DFT results

Crystal & Case & Theory & Remark & Result \\
\hline
hydroxyl-covered monoclinic HfO2(-111) with OH densities of 2.3 nm⁻² (terminal) and 2.3 nm⁻² (bridging) & C atom (bonded to H, 2 C and Ru; one of 5 alike) of intact adsorbed (2,4-dimethylpentadienyl)(ethylcyclopentadienyl)ruthenium, adsorption density 0.76 nm⁻² & PBEsol ΔSCF on r2SCAN+rVV10 geometries & not checked against measurements & core-level C 1s binding-energy shift (relative to C bonded to H, 2 C and Ru in gaseous Ru(EtCp)(dmpd), 1.43, 1.43 and 2.19 Å from its heavy neighbours) -0.03 eV \\
bare (100)-oriented silicon surface with asymmetric dimers in a primitive (2×2) pattern & C atom (bonded to 3 H and C; one of 2 alike) of intact adsorbed SiH3(NEt2), adsorption density 0.85 nm⁻² & HSE06 ΔSCF on r2SCAN+rVV10 geometries & not checked against measurements; at best metastable, as a reacted form is lower & core-level C 1s binding-energy shift (relative to C bonded to 3 H and C in gaseous SiH3(NEt2)) -0.34 eV \\
hydroxylated α-Al2O3(0001), with 15.3 bridging OH per nm² & C atom (in C3H7Cl2Si; bonded to 2 H, C and Si) of the adsorbed product of the step O-H* + Si(nPr)Cl3 → O-Si(nPr)Cl2* + HCl, coverage 0.73 per nm² & PBEsol ΔSCF on r2SCAN+rVV10 geometries & not checked against measurements; the product may have lower forms & core-level C 1s binding-energy shift (relative to C bonded to 2 H, C and Si in gaseous Si(nPr)Cl3) -2.23 eV \\
α-cristobalite SiO2(101) with 2.4 OSiMe3 and 2.4 OH per nm² & C atom (in a molecule with no bond to the surface; bonded to 3 H and O) of intact adsorbed MeOH, coverage 0.61 per nm² & PBEsol ΔSCF on r2SCAN+rVV10 geometries & not checked against measurements; one of several forms of this termination & C 1s binding energy shift relative to C bonded to 3 H and O in gas-phase methanol -1.32 eV \\
Ru(0001), with a quarter layer of O in hcp hollows (2×2) & C atom (bonded to 2 F and C, and to O of the surface) of intact adsorbed hexafluorobutadiene, coverage 0.99 per nm² & r2SCAN ΔSCF on r2SCAN+rVV10 geometries & not checked against measurements; at best metastable, as a reacted form is lower; a bond of the surface opens & C 1s XPS chemical shift vs. C bonded to 2 F and C in C4F6 vapor with the adsorbate-free substrate's work function added -0.95 eV; initial-state contribution to the C 1s core-level shift relative to C bonded to 2 F and C in gas-phase C4F6 (work function of the adsorbate-free surface added) 1.04 eV; final-state part of ΔBE(C 1s) vs. C bonded to 2 F and C in C4F6(g) (work function Φ of the adsorbate-free surface added) -1.99 eV \\
bare Ir(111) surface & C atom (bonded to H and 2 C, and to 2 Ir of the surface) of intact adsorbed (1,3-cyclohexadiene)(methylcyclopentadienyl)iridium, adsorption density 0.98 nm⁻² & RPBE ΔSCF on r2SCAN+rVV10 geometries & not checked against measurements; partly dissociated, with a bond stretched by over 18% & core-level C 1s binding-energy shift (relative to C bonded to H, 2 C and Ir in gaseous Ir(MeCp)(chd), 1.42, 1.43 and 2.27 Å from its heavy neighbours, after adding the adsorbate-free surface's work function) 0.18 eV \\
bare W(110) surface & C atom (in C2H6Al; bonded to 3 H and Al, and to W of the surface) of the adsorbed product of the step AlMe3 → AlMe2* + Me*, adsorption density 0.88 nm⁻² & r2SCAN ΔSCF on r2SCAN+rVV10 geometries & not checked against measurements; the product may have lower forms & C 1s binding energy plus the adsorbate-free surface's work function, minus the 1s binding energy of C bonded to 3 H and Al in gaseous AlMe3 -1.11 eV; initial-state part of the C 1s shift (relative to C bonded to 3 H and Al in gaseous AlMe3, after adding the adsorbate-free surface's work function) 2.01 eV; final-state (screening) part of the C 1s shift (relative to C bonded to 3 H and Al in gaseous AlMe3, after adding the adsorbate-free surface's work function) -3.12 eV \\
4H-SiC & F-vacancy pair (F_C–V_C), 4H polytype, charge +1, on the C site with 4 Si at 1.89 Å and the C site with 4 Si at 1.88 to 1.90 Å, atom: C with 4 Si at 1.89 to 1.96 Å, 2.9 Å from the defect & r2SCAN ΔSCF & such values missed their lab check & C 1s XPS chemical shift vs. the equivalent site in the defect-free crystal 0.57 eV; C 1s core-level binding energy shift relative to the average over C sites in the perfect crystal 0.59 eV; initial-state contribution to the C 1s core-level shift relative to the same site in the perfect crystal 0.75 eV; ΔEB(C 1s) due to final-state effects (vs. the same site in the pristine host) -0.18 eV \\
SiO2 on the polar faces of 4H-SiC (model 2) & C atom (bonded to 1 C at 1.69 Å and 4 Si at 1.78 to 1.88 Å; 1.7 Å from the defect's centre; 1.7 Å into the 4H-SiC from the interface at the Si face (0001) of 4H-SiC) at a C dangling bond (backed by three Si, a C adatom over a second-layer C) (charge +1; at the interface at the Si face (0001) of 4H-SiC) in a stack & PBEsol ΔSCF on HSE06 geometries & atoms' shifts narrowly missed their lab check; one small model of the interface & defect-induced shift in the C 1s binding energy of the same atom 2.14 eV; initial-state component of the C 1s CLS vs. the same atom in the defect-free cell 2.25 eV; contribution of final-state screening to the carbon 1s XPS shift compared with the same atom without the defect -0.11 eV \\
O-covered Mo(110) (0.50 ML, threefold sites, 2×1) & C atom (bonded to H, 2 C and Zr; one of 5 alike) of intact adsorbed ZrCp(NMe2)3, adsorption density 0.89 nm⁻² & RPBE ΔSCF on r2SCAN+rVV10 geometries & not checked against measurements; at best metastable, as a reacted form is lower; a charge-transfer final state, so the main line may lie higher & core-level C 1s binding-energy shift (relative to C bonded to H, 2 C and Zr in gaseous ZrCp(NMe2)3, after adding the adsorbate-free surface's work function) -0.02 eV \\
pristine RuAl(110) & C atom (in C10H9Co2O4; bonded to O and Co, and to 2 Ru and Al of the surface) of reacted dicobalt hexacarbonyl tert-butylacetylene (split into C10H9Co2O4 (on Al and Ru), 2 × CO (on Ru) and H (on Ru)), adsorption density 1.00 nm⁻² & RPBE ΔSCF on r2SCAN+rVV10 geometries & not checked against measurements; other products may be lower & core-level C 1s binding-energy shift (relative to C bonded to O and Co in gaseous CCTBA, after adding the adsorbate-free surface's work function) -3.07 eV \\
bare NiSi(010), in the setting Pnma, whose b is the shortest axis & C atom (bonded to H and 2 C) of intact adsorbed benzene, coverage 0.89 per nm² & RPBE ΔSCF on r2SCAN+rVV10 geometries & not checked against measurements; the thin slab distorts; the surface is metastable, as it has a lower form & core-level C 1s binding-energy shift (relative to C bonded to H and 2 C in gaseous C6H6, after adding the adsorbate-free surface's work function) -1.67 eV \\
pristine MgO(100) & C atom (bonded to 3 H and N; one of 2 alike) of intact adsorbed HNMe2, adsorption density 0.71 nm⁻² & r2SCAN ΔSCF on r2SCAN+rVV10 geometries & not checked against measurements & core-level C 1s binding-energy shift (relative to C bonded to 3 H and N in gaseous HNMe2) -0.50 eV; initial-state part of the C 1s shift (relative to C bonded to 3 H and N in gaseous HNMe2) 0.57 eV; final-state (screening) part of the C 1s shift (relative to C bonded to 3 H and N in gaseous HNMe2) -1.07 eV \\